{"formula": "a free-standing (100) film of 8 cation layers cut from tetragonal (P42/nmc) HfO2", "case": "indexed on a 3.6 × 3.6 × 5.2 Å cell, with 3 NH3 taken up on each face per 37 Å² cell", "xc": "one-shot HSE06 on r2SCAN+rVV10 orbitals and geometries", "remark": "not checked against measurements; some molecules are loosely bound and turn easily; sensitive to the arrangement of H; the k-mesh can miss a band edge", "E_EA from the bulk CB edge on the high-vacuum-level side of the film [eV]": -0.17, "electron affinity measured from the bulk E_C to the lower of the two surface vacuum levels [eV]": -0.23}
{"formula": "free-standing (110) slab of polar orthorhombic (Pca21) ZrO2 with 8 cation layers", "case": "polar axis c, with 3 HCl taken up on each face per 37 Å² cell", "xc": "r2SCAN+rVV10", "remark": "not checked against measurements; sensitive to the arrangement of H; the k-mesh can miss a band edge", "average bulk-based EA of the two surfaces [eV]": 4.28}
{"formula": "free-standing (100) slab of polar orthorhombic (Pca21) Hf0.5Zr0.5O2 with 6 cation layers", "case": "polar axis c, Hf and Zr in alternate planes, at -1.5% biaxial strain, bare", "xc": "HSE06 on r2SCAN+rVV10 geometries", "remark": "not checked against measurements; the k-mesh can miss a band edge", "electron affinity from the bulk CBM at the positive polar surface [eV]": 2.90, "bulk-based EA of the negatively polarized surface [eV]": 3.09}